Relaxed structures from a DFT study of an ordered alloy with Se on 1 of 16 Ge sites in Ge (Fd-3m); neutral Ge15Se cell of symmetry F-43m, in tension along [111]

They can include metastable forms, forms that only their symmetry keeps from distorting, and reference structures, such as a clean host or a free molecule. Many lattices were held, and may come from another functional.

The crystal with its guest (Ge15Se), relaxed in r2SCAN with its tensile strain held at 1% and its other strains free:
{"group": "R3m", "cell": {"a": 8.097, "c": 20.085}, "sites": [["Ge", "3a", 0, 0, 0.3762], ["Ge", "3a", 0, 0, 0.5002], ["Ge", "3a", 0, 0, 0.8668], ["Ge", "9b", 0.0016, 0.5008, 0.9999], ["Ge", "9b", 0.015, 0.5075, 0.3775], ["Ge", "9b", 0.1674, 0.3348, 0.2088], ["Ge", "9b", 0.1679, 0.3358, 0.8334], ["Se", "3a", 0, 0, 0.998]]}

The crystal with its guest (Ge15Se), relaxed in r2SCAN with its tensile strain held at 2.5% and its other strains free:
{"group": "R3m", "cell": {"a": 8.066, "c": 20.383}, "sites": [["Ge", "3a", 0, 0, 0.3767], ["Ge", "3a", 0, 0, 0.4999], ["Ge", "3a", 0, 0, 0.8651], ["Ge", "9b", 0.0015, 0.5007, 0], ["Ge", "9b", 0.0122, 0.5061, 0.3782], ["Ge", "9b", 0.1675, 0.335, 0.2095], ["Ge", "9b", 0.1684, 0.3368, 0.833], ["Se", "3a", 0, 0, 0.9963]]}

The crystal with its guest (Ge15Se), relaxed in r2SCAN with its tensile strain held at 5% and its other strains free:
{"group": "R3m", "cell": {"a": 8.025, "c": 20.881}, "sites": [["Ge", "3a", 0, 0, 0.3772], ["Ge", "3a", 0, 0, 0.4995], ["Ge", "3a", 0, 0, 0.8644], ["Ge", "9b", 0.0018, 0.5009, 0.9996], ["Ge", "9b", 0.0102, 0.5051, 0.379], ["Ge", "9b", 0.1675, 0.335, 0.2099], ["Ge", "9b", 0.1685, 0.337, 0.8324], ["Se", "3a", 0, 0, 0.9962]]}

The crystal with its guest (Ge15Se), relaxed in r2SCAN with its tensile strain held at 7.5% and its other strains free:
{"group": "R3m", "cell": {"a": 7.989, "c": 21.378}, "sites": [["Ge", "3a", 0, 0, 0.3774], ["Ge", "3a", 0, 0, 0.499], ["Ge", "3a", 0, 0, 0.8634], ["Ge", "9b", 0.0021, 0.5011, 0.9993], ["Ge", "9b", 0.0082, 0.5041, 0.3798], ["Ge", "9b", 0.1676, 0.3353, 0.21], ["Ge", "9b", 0.1687, 0.3375, 0.832], ["Se", "3a", 0, 0, 0.9967]]}

The crystal with its guest (Ge15Se), relaxed in r2SCAN with its tensile strain held at 10% and its other strains free:
{"group": "R3m", "cell": {"a": 7.961, "c": 21.875}, "sites": [["Ge", "3a", 0, 0, 0.3773], ["Ge", "3a", 0, 0, 0.4985], ["Ge", "3a", 0, 0, 0.8634], ["Ge", "9b", 0.0026, 0.5013, 0.9989], ["Ge", "9b", 0.008, 0.504, 0.3804], ["Ge", "9b", 0.1677, 0.3353, 0.2096], ["Ge", "9b", 0.1687, 0.3373, 0.8317], ["Se", "3a", 0, 0, 0.999]]}

The crystal with its guest (Ge15Se), relaxed in r2SCAN with its tensile strain held at 12.5% and its other strains free:
{"group": "R3m", "cell": {"a": 7.945, "c": 22.372}, "sites": [["Ge", "3a", 0, 0, 0.1374], ["Ge", "3a", 0, 0, 0.5016], ["Ge", "3a", 0, 0, 0.6226], ["Ge", "9b", 0.002, 0.501, 0.1242], ["Ge", "9b", 0.0038, 0.5019, 0.5019], ["Ge", "9b", 0.1683, 0.3365, 0.3345], ["Ge", "9b", 0.1708, 0.3415, 0.9526], ["Se", "3a", 0, 0, 0.9987]]}

The crystal with its guest (Ge15Se), relaxed in r2SCAN with its tensile strain held at 15% and its other strains free:
{"group": "R3m", "cell": {"a": 7.93, "c": 22.869}, "sites": [["Ge", "3a", 0, 0, 0.1385], ["Ge", "3a", 0, 0, 0.5019], ["Ge", "3a", 0, 0, 0.6228], ["Ge", "9b", 0.0024, 0.5012, 0.125], ["Ge", "9b", 0.0042, 0.5021, 0.5021], ["Ge", "9b", 0.1684, 0.3367, 0.3342], ["Ge", "9b", 0.171, 0.342, 0.9522], ["Se", "3a", 0, 0, 0.9967]]}

The crystal with its guest (Ge15Se), relaxed in r2SCAN with its tensile strain held at 20% and its other strains free:
{"group": "R3m", "cell": {"a": 7.908, "c": 23.864}, "sites": [["Ge", "3a", 0, 0, 0.3777], ["Ge", "3a", 0, 0, 0.4972], ["Ge", "3a", 0, 0, 0.8573], ["Ge", "9b", 0.0037, 0.5019, 0.0014], ["Ge", "9b", 0.0104, 0.5052, 0.3824], ["Ge", "9b", 0.1681, 0.3362, 0.2059], ["Ge", "9b", 0.1696, 0.3392, 0.8301], ["Se", "3a", 0, 0, 0.0084]]}

The crystal with its guest (Ge15Se), relaxed in r2SCAN with its tensile strain held at 22.5% and its other strains free:
{"group": "R3m", "cell": {"a": 7.903, "c": 24.361}, "sites": [["Ge", "3a", 0, 0, 0.1465], ["Ge", "3a", 0, 0, 0.5044], ["Ge", "3a", 0, 0, 0.6198], ["Ge", "9b", 0.0027, 0.5014, 0.1309], ["Ge", "9b", 0.0066, 0.5033, 0.5052], ["Ge", "9b", 0.1689, 0.3379, 0.3283], ["Ge", "9b", 0.1728, 0.3456, 0.9494], ["Se", "3a", 0, 0, 0.9878]]}

The crystal with its guest (Ge15Se), relaxed in r2SCAN with its tensile strain held at 17.5% and its other strains free:
{"group": "R3m", "cell": {"a": 7.914, "c": 23.366}, "sites": [["Ge", "3a", 0, 0, 0.1401], ["Ge", "3a", 0, 0, 0.5022], ["Ge", "3a", 0, 0, 0.6226], ["Ge", "9b", 0.0025, 0.5013, 0.1259], ["Ge", "9b", 0.0048, 0.5024, 0.5026], ["Ge", "9b", 0.1685, 0.337, 0.3334], ["Ge", "9b", 0.1714, 0.3429, 0.9517], ["Se", "3a", 0, 0, 0.9943]]}

The crystal with its guest (Ge15Se), relaxed in r2SCAN with its tensile strain held at 16.25% and its other strains free:
{"group": "R3m", "cell": {"a": 7.922, "c": 23.118}, "sites": [["Ge", "3a", 0, 0, 0.1392], ["Ge", "3a", 0, 0, 0.5021], ["Ge", "3a", 0, 0, 0.6227], ["Ge", "9b", 0.0025, 0.5012, 0.1254], ["Ge", "9b", 0.0044, 0.5022, 0.5023], ["Ge", "9b", 0.1684, 0.3368, 0.3338], ["Ge", "9b", 0.1712, 0.3425, 0.9519], ["Se", "3a", 0, 0, 0.9955]]}

The crystal with its guest (Ge15Se), relaxed in PBEsol with its tensile strain held at 1% and its other strains free:
{"group": "R3m", "cell": {"a": 8.088, "c": 20.052}, "sites": [["Ge", "3a", 0, 0, 0.376], ["Ge", "3a", 0, 0, 0.5], ["Ge", "3a", 0, 0, 0.8676], ["Ge", "9b", 0.0021, 0.501, 0.9995], ["Ge", "9b", 0.0157, 0.5079, 0.3776], ["Ge", "9b", 0.1674, 0.3349, 0.2086], ["Ge", "9b", 0.1679, 0.3359, 0.8335], ["Se", "3a", 0, 0, 0.9985]]}

The crystal with its guest (Ge15Se), relaxed in PBEsol with its tensile strain held at 2.5% and its other strains free:
{"group": "R3m", "cell": {"a": 8.05, "c": 20.349}, "sites": [["Ge", "3a", 0, 0, 0.3767], ["Ge", "3a", 0, 0, 0.4998], ["Ge", "3a", 0, 0, 0.8655], ["Ge", "9b", 0.0019, 0.5009, 0.9998], ["Ge", "9b", 0.0125, 0.5063, 0.3782], ["Ge", "9b", 0.1676, 0.3351, 0.2096], ["Ge", "9b", 0.1687, 0.3373, 0.8331], ["Se", "3a", 0, 0, 0.996]]}

The crystal with its guest (Ge15Se), relaxed in PBEsol with its tensile strain held at 5% and its other strains free:
{"group": "R3m", "cell": {"a": 8.005, "c": 20.846}, "sites": [["Ge", "3a", 0, 0, 0.3774], ["Ge", "3a", 0, 0, 0.4994], ["Ge", "3a", 0, 0, 0.8644], ["Ge", "9b", 0.002, 0.501, 0.9996], ["Ge", "9b", 0.0099, 0.505, 0.379], ["Ge", "9b", 0.1676, 0.3352, 0.2103], ["Ge", "9b", 0.1691, 0.3382, 0.8324], ["Se", "3a", 0, 0, 0.9948]]}

The crystal with its guest (Ge15Se), relaxed in PBEsol with its tensile strain held at 7.5% and its other strains free:
{"group": "R3m", "cell": {"a": 7.965, "c": 21.342}, "sites": [["Ge", "3a", 0, 0, 0.3779], ["Ge", "3a", 0, 0, 0.4991], ["Ge", "3a", 0, 0, 0.8633], ["Ge", "9b", 0.0024, 0.5012, 0.9994], ["Ge", "9b", 0.0076, 0.5038, 0.3797], ["Ge", "9b", 0.1677, 0.3354, 0.2106], ["Ge", "9b", 0.1695, 0.339, 0.832], ["Se", "3a", 0, 0, 0.9945]]}

The crystal with its guest (Ge15Se), relaxed in PBEsol with its tensile strain held at 10% and its other strains free:
{"group": "R3m", "cell": {"a": 7.943, "c": 21.838}, "sites": [["Ge", "3a", 0, 0, 0.3779], ["Ge", "3a", 0, 0, 0.4986], ["Ge", "3a", 0, 0, 0.8631], ["Ge", "9b", 0.0028, 0.5014, 0.999], ["Ge", "9b", 0.0072, 0.5036, 0.3803], ["Ge", "9b", 0.1677, 0.3355, 0.2104], ["Ge", "9b", 0.1695, 0.339, 0.8317], ["Se", "3a", 0, 0, 0.9963]]}

The crystal with its guest (Ge15Se), relaxed in PBEsol with its tensile strain held at 12.5% and its other strains free:
{"group": "R3m", "cell": {"a": 7.914, "c": 22.335}, "sites": [["Ge", "3a", 0, 0, 0.3779], ["Ge", "3a", 0, 0, 0.4982], ["Ge", "3a", 0, 0, 0.8625], ["Ge", "9b", 0.0033, 0.5016, 0.9989], ["Ge", "9b", 0.0074, 0.5037, 0.3807], ["Ge", "9b", 0.1678, 0.3357, 0.21], ["Ge", "9b", 0.1695, 0.339, 0.8314], ["Se", "3a", 0, 0, 0.9985]]}

The crystal with its guest (Ge15Se), relaxed in PBEsol with its tensile strain held at 15% and its other strains free:
{"group": "R3m", "cell": {"a": 7.882, "c": 22.831}, "sites": [["Ge", "3a", 0, 0, 0.3781], ["Ge", "3a", 0, 0, 0.4978], ["Ge", "3a", 0, 0, 0.8622], ["Ge", "9b", 0.0037, 0.5018, 0.9989], ["Ge", "9b", 0.008, 0.504, 0.3812], ["Ge", "9b", 0.1678, 0.3357, 0.2094], ["Ge", "9b", 0.1695, 0.3389, 0.8309], ["Se", "3a", 0, 0, 0.001]]}

The crystal with its guest (Ge15Se), relaxed in PBEsol with its tensile strain held at 20% and its other strains free:
{"group": "R3m", "cell": {"a": 7.846, "c": 23.824}, "sites": [["Ge", "3a", 0, 0, 0.379], ["Ge", "3a", 0, 0, 0.4964], ["Ge", "3a", 0, 0, 0.8602], ["Ge", "9b", 0.0043, 0.5021, 0.0005], ["Ge", "9b", 0.0104, 0.5052, 0.3824], ["Ge", "9b", 0.1675, 0.335, 0.2075], ["Ge", "9b", 0.1694, 0.3387, 0.8287], ["Se", "3a", 0, 0, 0.0068]]}

The crystal with its guest (Ge15Se), relaxed in PBEsol with its tensile strain held at 22.5% and its other strains free:
{"group": "R3m", "cell": {"a": 7.837, "c": 24.32}, "sites": [["Ge", "3a", 0, 0, 0.143], ["Ge", "3a", 0, 0, 0.5052], ["Ge", "3a", 0, 0, 0.6194], ["Ge", "9b", 0.0022, 0.5011, 0.1283], ["Ge", "9b", 0.0068, 0.5034, 0.506], ["Ge", "9b", 0.169, 0.338, 0.3301], ["Ge", "9b", 0.1724, 0.3449, 0.9497], ["Se", "3a", 0, 0, 0.9901]]}

The crystal with its guest (Ge15Se), relaxed in PBEsol with its tensile strain held at 17.5% and its other strains free:
{"group": "R3m", "cell": {"a": 7.88, "c": 23.327}, "sites": [["Ge", "3a", 0, 0, 0.3782], ["Ge", "3a", 0, 0, 0.4975], ["Ge", "3a", 0, 0, 0.8612], ["Ge", "9b", 0.0039, 0.5019, 0.9994], ["Ge", "9b", 0.0091, 0.5046, 0.3817], ["Ge", "9b", 0.1677, 0.3354, 0.2085], ["Ge", "9b", 0.1693, 0.3387, 0.8301], ["Se", "3a", 0, 0, 0.0039]]}

The crystal with its guest (Ge15Se), relaxed in RPBE with its tensile strain held at 1% and its other strains free:
{"group": "R3m", "cell": {"a": 8.3, "c": 20.598}, "sites": [["Ge", "3a", 0, 0, 0.1319], ["Ge", "3a", 0, 0, 0.5002], ["Ge", "3a", 0, 0, 0.624], ["Ge", "9b", 0.0017, 0.5009, 0.1248], ["Ge", "9b", 0.0021, 0.501, 0.4999], ["Ge", "9b", 0.1676, 0.3351, 0.3338], ["Ge", "9b", 0.1741, 0.3482, 0.9558], ["Se", "3a", 0, 0, 0.0012]]}

The crystal with its guest (Ge15Se), relaxed in RPBE with its tensile strain held at 2.5% and its other strains free:
{"group": "R3m", "cell": {"a": 8.274, "c": 20.904}, "sites": [["Ge", "3a", 0, 0, 0.3765], ["Ge", "3a", 0, 0, 0.4997], ["Ge", "3a", 0, 0, 0.867], ["Ge", "9b", 0.002, 0.501, 0.9994], ["Ge", "9b", 0.013, 0.5065, 0.3781], ["Ge", "9b", 0.1676, 0.3351, 0.2091], ["Ge", "9b", 0.168, 0.336, 0.8331], ["Se", "3a", 0, 0, 0.9976]]}

The crystal with its guest (Ge15Se), relaxed in RPBE with its tensile strain held at 5% and its other strains free:
{"group": "R3m", "cell": {"a": 8.234, "c": 21.414}, "sites": [["Ge", "3a", 0, 0, 0.134], ["Ge", "3a", 0, 0, 0.5008], ["Ge", "3a", 0, 0, 0.6231], ["Ge", "9b", 0.0019, 0.501, 0.1239], ["Ge", "9b", 0.0031, 0.5015, 0.5007], ["Ge", "9b", 0.1678, 0.3357, 0.3341], ["Ge", "9b", 0.1722, 0.3444, 0.9545], ["Se", "3a", 0, 0, 0.0021]]}

The crystal with its guest (Ge15Se), relaxed in RPBE with its tensile strain held at 7.5% and its other strains free:
{"group": "R3m", "cell": {"a": 8.199, "c": 21.924}, "sites": [["Ge", "3a", 0, 0, 0.3771], ["Ge", "3a", 0, 0, 0.4988], ["Ge", "3a", 0, 0, 0.8651], ["Ge", "9b", 0.0028, 0.5014, 0.9989], ["Ge", "9b", 0.0098, 0.5049, 0.3795], ["Ge", "9b", 0.1677, 0.3353, 0.2095], ["Ge", "9b", 0.1684, 0.3367, 0.8322], ["Se", "3a", 0, 0, 0.9988]]}

The crystal with its guest (Ge15Se), relaxed in RPBE with its tensile strain held at 10% and its other strains free:
{"group": "R3m", "cell": {"a": 8.166, "c": 22.434}, "sites": [["Ge", "3a", 0, 0, 0.3771], ["Ge", "3a", 0, 0, 0.4985], ["Ge", "3a", 0, 0, 0.8638], ["Ge", "9b", 0.0032, 0.5016, 0.9988], ["Ge", "9b", 0.009, 0.5045, 0.3801], ["Ge", "9b", 0.1678, 0.3356, 0.2093], ["Ge", "9b", 0.1686, 0.3372, 0.8319], ["Se", "3a", 0, 0, 0.0003]]}

The crystal with its guest (Ge15Se), relaxed in RPBE with its tensile strain held at 12.5% and its other strains free:
{"group": "R3m", "cell": {"a": 8.146, "c": 22.943}, "sites": [["Ge", "3a", 0, 0, 0.137], ["Ge", "3a", 0, 0, 0.5017], ["Ge", "3a", 0, 0, 0.6229], ["Ge", "9b", 0.0024, 0.5012, 0.1245], ["Ge", "9b", 0.004, 0.502, 0.5016], ["Ge", "9b", 0.1685, 0.3369, 0.3345], ["Ge", "9b", 0.1712, 0.3425, 0.9529], ["Se", "3a", 0, 0, 0.9977]]}

The crystal with its guest (Ge15Se), relaxed in RPBE with its tensile strain held at 15% and its other strains free:
{"group": "R3m", "cell": {"a": 8.136, "c": 23.453}, "sites": [["Ge", "3a", 0, 0, 0.1391], ["Ge", "3a", 0, 0, 0.5018], ["Ge", "3a", 0, 0, 0.623], ["Ge", "9b", 0.0027, 0.5014, 0.125], ["Ge", "9b", 0.0049, 0.5024, 0.5019], ["Ge", "9b", 0.1686, 0.3373, 0.3341], ["Ge", "9b", 0.1713, 0.3426, 0.9525], ["Se", "3a", 0, 0, 0.9955]]}

The crystal with its guest (Ge15Se), relaxed in RPBE with its tensile strain held at 20% and its other strains free:
{"group": "R3m", "cell": {"a": 8.108, "c": 24.473}, "sites": [["Ge", "3a", 0, 0, 0.3781], ["Ge", "3a", 0, 0, 0.4969], ["Ge", "3a", 0, 0, 0.8541], ["Ge", "9b", 0.0042, 0.5021, 0.0025], ["Ge", "9b", 0.0112, 0.5056, 0.3827], ["Ge", "9b", 0.1685, 0.337, 0.2052], ["Ge", "9b", 0.1705, 0.3409, 0.8296], ["Se", "3a", 0, 0, 0.0107]]}

The crystal with its guest (Ge15Se), relaxed in RPBE with its tensile strain held at 18.75% and its other strains free:
{"group": "R3m", "cell": {"a": 8.115, "c": 24.218}, "sites": [["Ge", "3a", 0, 0, 0.3775], ["Ge", "3a", 0, 0, 0.4975], ["Ge", "3a", 0, 0, 0.8564], ["Ge", "9b", 0.0041, 0.5021, 0.001], ["Ge", "9b", 0.0104, 0.5052, 0.3819], ["Ge", "9b", 0.1684, 0.3368, 0.2067], ["Ge", "9b", 0.1701, 0.3402, 0.8304], ["Se", "3a", 0, 0, 0.0086]]}

The crystal with its guest (Ge15Se), relaxed in RPBE with its tensile strain held at 17.5% and its other strains free:
{"group": "R3m", "cell": {"a": 8.129, "c": 23.963}, "sites": [["Ge", "3a", 0, 0, 0.1422], ["Ge", "3a", 0, 0, 0.5022], ["Ge", "3a", 0, 0, 0.6229], ["Ge", "9b", 0.0033, 0.5017, 0.1259], ["Ge", "9b", 0.0063, 0.5032, 0.5024], ["Ge", "9b", 0.1687, 0.3373, 0.3331], ["Ge", "9b", 0.1716, 0.3432, 0.9519], ["Se", "3a", 0, 0, 0.9928]]}

The crystal with its guest (Ge15Se), relaxed in RPBE with its tensile strain held at 19.38% and its other strains free:
{"group": "R3m", "cell": {"a": 8.114, "c": 24.347}, "sites": [["Ge", "3a", 0, 0, 0.3779], ["Ge", "3a", 0, 0, 0.4971], ["Ge", "3a", 0, 0, 0.8552], ["Ge", "9b", 0.0042, 0.5021, 0.0018], ["Ge", "9b", 0.0108, 0.5054, 0.3824], ["Ge", "9b", 0.1685, 0.3369, 0.2059], ["Ge", "9b", 0.1702, 0.3405, 0.83], ["Se", "3a", 0, 0, 0.0097]]}

The crystal with its guest (Ge15Se), relaxed in RPBE with its tensile strain held at 18.18% and its other strains free:
{"group": "R3m", "cell": {"a": 8.118, "c": 24.102}, "sites": [["Ge", "3a", 0, 0, 0.1428], ["Ge", "3a", 0, 0, 0.5023], ["Ge", "3a", 0, 0, 0.6228], ["Ge", "9b", 0.0032, 0.5016, 0.1264], ["Ge", "9b", 0.0064, 0.5032, 0.5028], ["Ge", "9b", 0.1686, 0.3373, 0.3326], ["Ge", "9b", 0.1718, 0.3436, 0.9516], ["Se", "3a", 0, 0, 0.9919]]}
